Simulation summary

- pair of bare Cu(111) and, as its reference, amorphous TiO2 with 4.1 OH/nm², initial uptake of HfCl4 after the inhibitor trimethoxy(propyl)silane (100 Pa; a layer with a one-molecule gap in each cell wherever it stays), precursor at 10 Pa: transition-state theory on optB88-vdW//r2SCAN+rVV10 (no better than guessing on published processes) (remark: r2SCAN+rVV10 missed its lab check on sticking probabilities; first steps on ideal surfaces, not a film's selectivity; one patch of a glass that a learned potential made; the limits are for a further step that takes 1 s or no time; this approach missed its lab check on selectivity; uptake on TiO2 may be too high) lower limit of log10 of the uptake rate on Cu(111) over that on TiO2 (150 °C) -8.1, lower limit of log10 of the uptake rate on Cu(111) over that on TiO2 (250 °C) -9.6, lower limit of log10 of the uptake rate on Cu(111) over that on TiO2 (350 °C) -10.6, upper limit of log10 of the uptake rate on Cu(111) over that on TiO2 (150 °C) 0.0, upper limit of log10 of the uptake rate on Cu(111) over that on TiO2 (250 °C) 0.0, upper limit of log10 of the uptake rate on Cu(111) over that on TiO2 (350 °C) 0.0